[PBEsol (partly with r2SCAN force constants) + T-matrix] GaInZnO4 (R3m), point defect Sr_{In}, modeled as ordered, charge state q = -1 (remark: not checked against measurements; the defect's scattering is probably a little low; a charged defect's resonance can depend on the cell's size; the real, disordered material conducts heat much less well): lowest phonon resonance frequency (sharp or broad resonance) in the scattering phase shifts = 1.9 THz